| Crystal | Space group | Case | Functional | Electron affinity [eV] |
|---|---|---|---|---|
| HfSnO4 | P21/c | (001) surface, 10.7 Å film | DFT-LDA | 4.77 |